First-principles data

We ran RPBE//rev-vdW-DF2 on the reaction 2 Ru(dmbd)(CO)3(g) + 6 SiH3Cl(g) → Ru2Si3(s) + 3 SiCl2(g) + 6 C2H2(g) + 6 CO(g) + 13 H2(g) (dmbd: 2,3-dimethylbutadiene) (remark: this method missed its lab check, putting depositions too far uphill) and found that its ΔE_elec of reaction is 20.00 eV, its ΔG at 200 °C with each gas at 1 bar is 4.89 eV, its ΔG at 300 °C with each gas at 1 bar is 2.18 eV and its ΔG at 400 °C with each gas at 1 bar is -0.54 eV. We ran HSE06 on r²SCAN geometries on the 60 Ga atoms in non-crystalline In-Ga oxide of metal composition In:Ga = 1:5 (defect-free, quenched sample 1) (remark: such values missed their lab check; a learned potential made the glass) and found that its ⁷¹Ga C_Q magnitude averaged over all sites is 16.8 MHz, its average absolute nuclear quadrupole coupling constant (C_Q) of ⁷¹Ga for the 31 sites with 4-fold oxygen coordination is 17.2 MHz, its average absolute nuclear quadrupole coupling constant (C_Q) of ⁷¹Ga for the 25 sites with 5-fold oxygen coordination is 17.2 MHz and its average absolute nuclear quadrupole coupling constant (C_Q) of ⁷¹Ga for the 4 sites with 6-fold oxygen coordination is 11.7 MHz. When interstitial H in VC (space group Fm-3m) (under 1 bar of H2, if no compound forms) is calculated with RPBE on rescaled r²SCAN geometries (remark: not checked against measurements; run without spin, though r2SCAN would give the crystal moments), the log₁₀ solubility of H (H/host atomic ratio) at 100 °C is -27.4, the log₁₀ solubility of H (H/host atomic ratio) at 400 °C is -16.5 and the log₁₀ solubility of H (H/host atomic ratio) at 800 °C is -11.5. We ran PBEsol on HSE06 geometries on the C interstitial in wurtzite AlN (space group P63mc) (charge +3, spin 1/2, about C3v symmetry, nucleus: Al with 4 N at 1.81 to 1.94 Å and 1 C at 2.24 Å, 2.24 Å from the atom with the most spin, mean of 3 alike) (remark: this charge is never the stable one; a lower, rearranged state exists) and found that its spin density integrated over the atom's Voronoi cell is 0.008 electrons.